{"formula": "CsRbAgCl7", "sg": "I-4m2", "xc": "HSE06", "remark": "doubtful: it includes the strain energy of another functional's geometry", "energy of mixing ΔE_mix (reference states: Cs2AgCl7 and Rb2AgCl7, both in space group I4/mmm) [meV atom⁻¹]": 0.499}